Calculated properties

reaction MoH2Cp2* → MoH2(Cp)* + (Cp)* on Si-terminated hexagonal MoSi2(10-11); harmonic transition-state theory on rev-vdW-DF2 (remark: this method missed its lab check on barriers; DFT didn't follow the whole path); base-10 logarithm of the forward reaction rate constant in s⁻¹ at 200 °C: 1.7; base-10 logarithm of the forward reaction rate constant in s⁻¹ at 300 °C: 3.8; base-10 logarithm of the forward reaction rate constant in s⁻¹ at 400 °C: 5.3; log10 of the reverse rate constant in s⁻¹ at 300 °C, per site at unit coverages: -10.6; reactive sticking coefficient at 300 °C (log10): -2.8
reaction MoHCp(CO)* → MoCp(CO)* + H* on Mo(110); harmonic transition-state theory on RPBE//rev-vdW-DF2; base-10 logarithm of the forward reaction rate constant in s⁻¹ at 200 °C: 6.3; base-10 logarithm of the forward reaction rate constant in s⁻¹ at 300 °C: 7.4; base-10 logarithm of the forward reaction rate constant in s⁻¹ at 400 °C: 8.2
ring opening of adsorbed cyclo[CCCH2CH2CH(O)CH] to CCH2CH2CH(O)CHC* on Ru(0001); harmonic transition-state theory on RPBE//rev-vdW-DF2; base-10 logarithm of the forward reaction rate constant in s⁻¹ at 200 °C: 9.2; base-10 logarithm of the forward reaction rate constant in s⁻¹ at 300 °C: 9.8; base-10 logarithm of the forward reaction rate constant in s⁻¹ at 400 °C: 10.3; log10 of the reverse rate constant in s⁻¹ at 300 °C: 2.8
splitting of (CH3)2NNH2* into N(CH3)2* and NH2* on the (111) face of rhodium with preadsorbed nitrogen at 6.0 × 10¹⁴ cm⁻², A = 1.01 nm²; harmonic transition-state theory on optB88-vdW//rev-vdW-DF2 (remark: the same calculation in rev-vdW-DF2 missed its lab check on clean surfaces' barriers; the layer has a lower arrangement that the search missed; the layer rearranges into a higher form than its reference, and a lower one may exist); base-10 logarithm of the forward reaction rate constant in s⁻¹ at 200 °C: 8.0; base-10 logarithm of the forward reaction rate constant in s⁻¹ at 300 °C: 9.1; base-10 logarithm of the forward reaction rate constant in s⁻¹ at 400 °C: 9.9; log10 of the reverse rate constant in s⁻¹ at 300 °C, per site at unit coverages: 5.3